Formula, Symmetry, Case, Theory, Work function [eV]
tetragonal calcium iridium iron germanide CaIrFeGe₂, I-4m2, "(100) surface plane, 8.1 Å film", GGA-PBEsol, 4.09